When intact Ga–O bond near the amorphous Al2O3/amorphous In3GaZn2O8 interface (0.4 Å into the amorphous Al2O3 from interface 1, total charge 0, reaction: Ga-O + H2 → Ga-H + H-O) is calculated with HISS (remark: one path at one site in one model; not checked against measurements), the forward barrier is 1.44 eV, the reverse barrier is 0.36 eV and the reaction energy (final less initial state) is 1.08 eV.

When a surface O atom (bonded to Si, and to Si of the adsorbate; accepting an H bond from O; 1.2 Å below the adsorbate-free surface's top heavy atom) beside reacted SiH2 (inserted into a surface Si-O bond) on OH-terminated amorphous SiO2 (4.1 OH nm⁻²) (adsorbate coverage of 0.69 per nm²) is calculated with r²SCAN on r²SCAN+rVV10 geometries (remark: one small patch, and a learned potential made the glass; the surface is metastable, as it has a lower form; other products may be lower), the Bader charge of O (ground state) is -1.63 e and the Bader charge of O (with the core hole, counting its charge) is -0.93 e.